crystal	symmetry	case	theory	remark	result
Al2Ga3InAs6	#1	Ge_{As} defect (site 6 of 6), 1 in 12	rSCAN	doubtful: it includes the strain energy of another functional's geometry	substitutional energy 1.89 eV
RuTiSr2O6	#225	-	r2SCAN meta-GGA	doubtful: two programs disagree under PBEsol	net magnetic moment μ 0.20 μB/atom
ordered Mg3In0.5Al0.5	#123	-	r2SCAN meta-GGA	-	formation energy per atom -0.05 eV per atom
Ag4BiSb	F-43m	neutral Ag vacancy, 24-atom cell	DFT-LDA	-	density of states N(E) averaged over approximately E_F ± 0.4 eV 0.400 states/eV per atom